DFT results

La2Co2Si (#166) | LDA | density of states within about 0.2 eV of the Fermi energy: 1.089 states/eV per atom
MnPt3O6 (Cmmm) | PBEsol (remark: not the ground state) | density of states within about 0.2 eV of the Fermi energy: 0.218 states/eV per atom | spin polarisation near the Fermi level: -4.55 % | VRH shear modulus G: 66.39 GPa | isotropic Young's modulus in the Voigt–Reuss–Hill (VRH) scheme: 180.7 GPa | largest local magnetic moment (spin contribution): 4.192 μB | ν (Hill average): 0.361
In2Al2NAs3 (#38), [100]–[001] shear strain: +2.25% | optB88-vdW (remark: doubtful: the average over energy may be far from the value at the Fermi level itself, and can even change the other way) | density of states within about 0.2 eV of the Fermi energy: 0.131 states/eV per atom
Ti3Cr2C2N3 (I4mm), at 4 GPa | LDA | density of states within about 0.2 eV of the Fermi energy: 0.513 states/eV per atom | spin polarisation near the Fermi level: 7.56 % | largest local magnetic moment (spin contribution): 2.097 μB
K2BaPtO4 (#119), -1% (001) biaxial strain | r2SCAN | density of states within about 0.2 eV of the Fermi energy: 1.360 states/eV per atom | ΔE vs. the undeformed cell: 2.106 meV atom⁻¹ | direction-averaged in-plane stress σip (positive for tension): -2.007 GPa
W3Ag2Ni (#123) | PBEsol | density of states within about 0.2 eV of the Fermi energy: 0.799 states/eV per atom | VRH shear modulus G: 75.61 GPa | isotropic Young's modulus in the Voigt–Reuss–Hill (VRH) scheme: 204.8 GPa | C11: 455.5 GPa | C12: 121.5 GPa | C13: 165.7 GPa
Sr2Rh3Pt (#166), pressurized to 2.5 GPa | TASK | density of states within about 0.2 eV of the Fermi energy: 0.752 states/eV per atom
Ag2CoSiTe4 (#121), +0.8% (001) biaxial strain | PBEsol | density of states within about 0.2 eV of the Fermi energy: 0.700 states/eV per atom | spin polarisation near the Fermi level: -29.61 % | largest local magnetic moment (spin contribution): 1.415 μB | ΔE vs. the undeformed cell: 0.488 meV atom⁻¹ | direction-averaged in-plane stress σip (positive for tension): 0.305 GPa
ZrZnPbAl (#47) | MS-B86bl | density of states within about 0.2 eV of the Fermi energy: 0.445 states/eV per atom
TaSe2 (#42) | HSE12 | density of states within about 0.2 eV of the Fermi energy: 0.597 states/eV per atom | average vF: 3.595 10⁵ m/s
BaIn6Pb2 (#123) | optPBE-vdW | density of states within about 0.2 eV of the Fermi energy: 0.441 states/eV per atom
B1 ZrN, [001]–[110] shear strain: +1.5% | MN15-L | density of states within about 0.2 eV of the Fermi energy: 0.316 states/eV per atom | average vF: 10.67 10⁵ m/s
AuNiSn (P-62m), +1.6% biaxial strain in the (11-20) plane | r2SCAN | density of states within about 0.2 eV of the Fermi energy: 0.547 states/eV per atom | direction-averaged in-plane stress σip (positive for tension): 0.531 GPa
Ta2Cr3C2N3 (P3m1), -2.25% biaxial strain in the (0001) plane, other dimensions held | PBEsol | density of states within about 0.2 eV of the Fermi energy: 0.220 states/eV per atom | ΔE vs. the undeformed cell: 25.30 meV atom⁻¹ | direction-averaged in-plane stress σip (positive for tension): -20.37 GPa
Sc2Y2GaP5 (R-3m) | PBEsol | density of states within about 0.2 eV of the Fermi energy: 0.181 states/eV per atom
Pt2SSeTe2 (#160) | optB88-vdW | density of states within about 0.2 eV of the Fermi energy: 0.500 states/eV per atom